First-principles data

With vdW-DF-C09, we obtain for monoclinic NbO8TiV2 (C2/m) a density of states within about 0.4 eV of the Fermi energy of 0.502 states/eV per atom, a DOS spin polarization near EF of 87.21 % and a maximum spin magnetic moment on a single atom of 1.252 Bohr magnetons.

Calculations on AuAg9InGe (Pm) (on the lattice of AuAg9InSn) with DFT (PBE) yield a density of states within about 0.4 eV of the Fermi energy of 0.300 states/eV per atom.